RPBE on r2SCAN geometries run on Ir (Fm-3m), Cu migration by the vacancy mechanism, on Ir's site, paired with a vacancy of Ir (remark: the same calculation in r2SCAN missed its lab check on differences between solutes) finished: diffusion activation energy at the equilibrium vacancy concentration = 3.70 eV, diffusion activation energy at constant vacancy concentration = 2.22 eV
optB88-vdW//rev-vdW-DF2 run on reaction AlH(acac)* → AlH* + acac* on Al-terminated θ-CuAl2(001), acac: acetylacetonate (remark: the same calculation in rev-vdW-DF2 missed its lab check; the surface itself rearranges) finished: forward barrier Ea,fwd, referenced to the adsorbed reactant = 0.91 eV
HSE06 ΔSCF on r2SCAN geometries run on amorphous InGaZnO4 cooled from the melt at 3 K/ps, In atom (neighbours O at 2.03, 2.17, 2.20, 2.28 and 2.42 Å; H at 1.80 Å; nearest metal Ga at 2.96 Å; 1.8 Å from the defect) at interstitial H (charge -1; as H on metal; nearest metals In at 1.8 Å, Zn at 1.9 Å, Zn at 2.1 Å, Zn at 2.3 Å and In at 3.2 Å) (remark: not checked against measurements; a learned potential made the glass; usually not the lowest form at this charge; includes a lasting rearrangement of the glass; without the cell's charged background, about 0.2 eV higher per unit of positive charge) finished: XPS chemical shift ΔEb of the In 3d level relative to its mean in the defect-free film = -0.37 eV
HSE06 + Boltzmann transport with a constant relaxation time run on HgIn (R-3m), r2SCAN structure (remark: the same calculation in r2SCAN missed its lab check on Hall coefficients for a constant mean free path) finished: weak-field ordinary Hall coefficient at 295 K with the magnetic field along the a axis = -0.431 ×10⁻¹⁰ m³/C, low-field ordinary RH (295 K, H ∥ c) = -0.287 ×10⁻¹⁰ m³/C, direction-averaged ordinary low-field Hall coefficient RH at 295 K (negative for electrons) = -0.383 ×10⁻¹⁰ m³/C
r²SCAN run on Ta2AlC (P63/mmc), Ru hopping between interstitial positions finished: local magnetic moment on Ru in the most stable configuration = 0.0 μ_B, relaxation volume in the lowest-energy state = 12.1 Å³, nearest ruthenium-aluminum separation in the lowest-energy state = 2.30 Å, nearest ruthenium-tantalum separation in the lowest-energy state = 2.63 Å
rev-vdW-DF2 run on Si/Ti-terminated C54-TiSi2(131) with one Ti atom at 4.6 Å depth replaced by W, axes a < b < c (remark: this method missed its lab check on pure metals) finished: W_Ti defect formation energy with chemical potentials from solid W and solid Ti = 0.63 eV
PBEsol on HSE06 geometries run on wurtzite zinc(II) oxide (P63mc), vacancy-In pair (V_Zn–In_Zn), charge +1, spin 1, about Cs symmetry, nucleus: In with 4 O at 1.99 to 2.14 Å, part of the defect, 4.57 Å from the atom with the most spin (remark: the sign means little, as η is near 1) finished: CQ(¹¹⁵In) = 213 MHz
scalar-relativistic r2SCAN run on Na + Pt system (two neutral atoms in free space), lowest electronic state found, classical scattering by the repulsive part of the potential, by centre-of-mass energy (remark: not checked against measurements) finished: momentum transfer cross-section σmt at a collision energy of 100 eV = 3.64 Å², momentum transfer cross-section σmt at a collision energy of 300 eV = 2.23 Å², momentum transfer cross-section σmt at a collision energy of 1000 eV = 1.15 Å², momentum transfer cross-section σmt at a collision energy of 3000 eV = 0.575 Å²
DD-RSH-CAM run on tetragonal rutile stannic oxide, Ge atom occupying a Sn lattice site (Ge_Sn) finished: lower end of the stable charge-state range = 0.00 e
r2SCAN+rVV10//rev-vdW-DF2 run on SiOC(CH3)(CHC(CH3)(O))* → acac* + Si* on the Cu(111) surface, acac: acetylacetonate (remark: not checked against measurements) finished: ΔE_rxn (species adsorbed separately) = 0.42 eV
r2SCAN+rVV10 run on bare (10-10) face of AlN, O atom (bonded to H and C, and to Al of the surface) of intact adsorbed EtOH, coverage 1.08 per nm² (remark: at best metastable, as a reacted form is lower) finished: d_O-H = 0.97 Å, d_O-C = 1.46 Å, d(O–Al_surf) = 1.90 Å, z − z(top heavy atom of the adsorbate-free surface) = 1.8 Å
r2SCAN+rVV10 run on EtSH adsorbed on bare β-Mo2N(001), coverage 0.69 per nm², intact (remark: the surface is metastable, as it has a lower form; at best metastable, as a reacted form is lower in r2SCAN+rVV10) finished: adsorbate net charge from Bader analysis = -0.05 e, ΔΦ_ads = -0.55 eV
r2SCAN+rVV10 run on H-covered Si(001)-2×1, reaction Si3H8(g) + H* → Si2H5* + SiH4(g) (exchange with a surface group; the molecule's Si atom gives one of its own H atoms to the leaving group, and takes the surface's) at a surface Ge atom next to Si, 2.36 nm² cell finished: product-state bond length of the newly formed Si–Ge bond = 2.39 Å, product-state bond length of the newly formed Si–H bond = 1.49 Å
HSE06-D3(BJ)//r2SCAN+rVV10 run on a-TiO2 (4.1 OH/nm²), reaction [C6H6N]* + MoO2Cl2 → Cl* + [C6H6N]MoO2Cl at a full inhibitor layer of aniline (bound by aniline + OH* → C6H6N* + H2O; 2.7 per nm²), less one molecule per cell,, 1.46 nm² cell (remark: not checked against measurements; one patch of a glass that a learned potential made) finished: final-state energy with products adsorbed, relative to reactants at infinite separation = -1.43 eV
RPBE//rev-vdW-DF2 run on reaction Ti(NH2)(Cp)* → TiCp(NH)* + H* on N/Ti-terminated TiN(100) (remark: this method puts whole depositions too far uphill) finished: ΔE_rxn (species adsorbed separately) = 0.46 eV
ωB97M-V//r2SCAN+rVV10 run on α-cristobalite SiO2(101) slab terminated by single silanols at a coverage of 4.9 nm⁻², reaction BuSH → SBu* + H* (by S-H scission, opening one of the surface's Si-O bonds; BuSH = butanethiol), 1.63 nm² cell (remark: not checked against measurements) finished: final-state energy with products adsorbed, relative to reactants at infinite separation = 1.01 eV